Sn4Si4C3Ge5 (P1), As substituting for Ge (site 1 of 5), 1 in 10 by PBEsol → energy of substitution -0.05 eV
V2MoRu3 (P4/mmm), (110) surface, d_slab = 8.2 Å by MACE-MPA-0 (machine-learned potential) → surface energy σ 2.24 J m⁻²
TiMo3S4Se4 (P3m1), neutral S vacancy (site 1 of 4), 36-atom cell by r2SCAN+D3(BJ) → DOS near E_F (about ±0.4 eV) 0.207 states/eV per atom
Ir2CuAl4 (R-3m) by r²SCAN → unit-cell edge length a 4.212 Å, unit-cell edge length c 19.96 Å
SrPt2In2 (C2/m), (010) surface, d_slab = 8.8 Å by BEEF-vdW → work function Φ 3.94 eV
Zr2WVC4, slab cut parallel to the (11-20) plane, thickness ~8 Å, Ta replacing the outermost Zr atoms by HSE06 (remark: doubtful: the cells may differ in a second way, such as a distortion that only some of them made, so their differences needn't come from the stated change) → DOS near E_F (about ±0.2 eV) 0.214 states/eV per atom
AgBSe2 (I-42d), (110) surface, 8.0 Å film by r2SCAN+D3(BJ)-ATM → calculated minimum direct energy gap 2.008 eV
Ti3ZnAl2 (P4/mmm) by PBEsol → DOS near E_F (about ±0.4 eV) 0.910 states/eV per atom